Task: estimate the PET-OMat-S (machine-learned potential) result for In2Na4PSb (Amm2, no. 38).
Answer: volume 26 Å³/atom